hybrid DFT (HSE06) gives Ga4PAsSb2 (Pmm2) (+1.5% strain along the [010] axis, no transverse cell relaxation) a wavenumber of the lowest-lying optical phonon at the Brillouin zone centre (negative if imaginary) of 60.93 1/cm.

WC predicts that β-tellurium trioxide has a calculated minimum direct energy gap of 1.461 eV.